First-principles data

Q: What does rev-vdW-DF2 give for CH3CH2O on the hfac-covered Ru(0001) surface (1.3 hfac nm⁻²) (1.59 nm² cell, hfac: hexafluoroacetylacetonate)?
A: The sum of net atomic Bader charges over the adsorbate is -0.42 e, the work function shift upon adsorption is -0.29 eV and the highest adsorbate normal-mode frequency (harmonic approximation) is 3015 cm^-1.

Task: estimate the r2SCAN+rVV10 result for EtSH adsorbed on fluorinated anatase TiO2(001), with 4.7 terminal F per nm² (coverage 0.78 per nm², intact) (remark: the real surface's reconstruction is left out).
Answer: adsorbate charge state from Bader charge analysis (net charge, electron gain negative) 0.19 e and adsorption-induced change in vacuum level, ΔE_vac -0.89 eV

Task: estimate the rev-vdW-DF2 result for Si2Cl6 coadsorbed with a pre-existing CH3CH(CH3)O adlayer (3.7 per nm²) on Si-terminated C54-TiSi2(111) (1.36 nm² cell) (remark: the surface itself rearranges).
Answer: sum of net atomic Bader charges over the adsorbate -0.02 e, work function shift upon adsorption 0.10 eV and highest adsorbate normal-mode frequency (harmonic approximation) 591 cm^-1

Q: What does rev-vdW-DF2 give for Al(C2H5)3 adsorbed on Al-terminated RuAl(100) precovered with 1.9 chd per nm² (1.61 nm² cell, chd: 1,3-cyclohexadiene)?
A: The sum of net atomic Bader charges over the adsorbate is -0.34 e, the work function shift upon adsorption is -0.07 eV and the highest adsorbate normal-mode frequency (harmonic approximation) is 3002 cm^-1.

Task: estimate the rev-vdW-DF2 result for MoH2(EtCp)2 adsorbed on Mo(110) precovered with 9.1 NH per nm² (1.75 nm² cell) (remark: the layer rearranges into a higher form than its reference, and a lower one may exist; an adsorbate's ring lies on the surface, and has nearly left its metal; the layer has a lower arrangement that the search missed).
Answer: sum of net atomic Bader charges over the adsorbate -1.35 e, work function shift upon adsorption -0.18 eV and highest adsorbate normal-mode frequency (harmonic approximation) 3130 cm^-1

Q: What does rev-vdW-DF2 give for O2 on (111)-oriented rhodium with a preadsorbed MeCp density of 1.9 × 10¹⁴ cm⁻² (1.57 nm² cell)?
A: The sum of net atomic Bader charges over the adsorbate is -0.84 e, the work function shift upon adsorption is 0.18 eV and the highest adsorbate normal-mode frequency (harmonic approximation) is 637 cm^-1.

Q: What does r2SCAN+rVV10 give for HNMe2 adsorbed on AlN(10-10), with one F on each top Al and one H on each top N (coverage 1.08 per nm², intact)?
A: The adsorbate charge state from Bader charge analysis (net charge, electron gain negative) is 0.10 e and the adsorption-induced change in vacuum level, ΔE_vac is -0.79 eV.

Q: What does r2SCAN+rVV10 give for SiMe3(NMe2) adsorbed on GaAs(100)-(2×2), ending in As dimers with one H each (coverage 0.78 per nm², intact) (remark: at best metastable, as a reacted form is lower in r2SCAN+rVV10)?
A: The adsorbate charge state from Bader charge analysis (net charge, electron gain negative) is 0.05 e and the adsorption-induced change in vacuum level, ΔE_vac is -0.53 eV.